Calculated properties

With GGA-PBEsol, we obtain for triclinic Rb₄Sn₂Te₉I (P1) (far pair) a calculated HOMO-LUMO gap of 0.194 eV.
With WC, we obtain for Cl_O (site 1 of 2) in tetragonal ScGe₂TaO₈ (I4̄m2) (1 in 32) a net spin magnetic moment per cell of 1 Bohr magnetons and a highest spin moment of any atom of 0.334 Bohr magnetons.
With HSE, we obtain for the (100) orthorhombic SrCa₂Zn₂ surface (Cmmm) (6.6 Å film) (remark: doubtful: it includes the strain energy of another functional's geometry) a surface energy γ of 0.6 J/m².
Calculations on the (010) monoclinic Ga₃Al₂P₄Sb surface (Cm) (7.9 Å film) with DFT-LDA (remark: doubtful: it includes the strain energy of another functional's geometry) yield a surface energy γ of 0.9 J/m².
With HSE, we obtain for the (110) cubic HfTiMoCo surface (F4̄3m) (4.4 Å film) (remark: doubtful: it includes the strain energy of another functional's geometry) a surface energy γ of 2.4 J/m².
Calculations on a (001) slab of Ti₂Co (about 10 Å thick ({100} on the underlying cubic axes), with Nb for the outermost Ti) with r²SCAN (remark: doubtful) yield an E_vac − EF of 4.3 eV.
Calculations on Na4OBr2 (I4/mmm) with GGA-PBEsol yield a maximum zone-centre vibrational frequency of the computational cell of 404.6 cm^-1.
Calculations on orthorhombic MnFe₂Ga (Immm) with r²SCAN yield a magnetic moment of 1.7 Bohr magnetons per atom.
Calculations on Ag substituting for Si in Mg2SiO4 (P-3m1) (1 in 4) with GGA-PBEsol yield a net spin magnetic moment per cell of 0.999 Bohr magnetons and a highest spin moment of any atom of 0.467 Bohr magnetons.
Calculations on orthorhombic NaCd₇O₈ (Fmmm) (close pair) with r²SCAN yield a shortest Na–Na distance of 3.284 Å.
Calculations on Ti_Zn× in tetragonal MgTiZn₂ (P4/mmm) (32-atom cell) with HSE yield an electronic DOS in a window of about ±0.4 eV centered on the Fermi energy of 0.427 states/eV per atom.
With BEEF-vdW, we obtain for the (100) orthorhombic ScNiSi₃ surface (Cmmm) (3.8 Å film) an E_vac − EF of 4.8 eV.